Simulation summary

When LaNiAs2 (P4/nmm, No. 129) is calculated with HSE06 hybrid DFT (remark: doubtful: it includes the strain energy of another functional's geometry), the formation energy is -1.0 eV per atom.
When SrSnS2 (Amm2, No. 38) is calculated with rev-vdW-DF2, the formation energy is -1.4 eV per atom.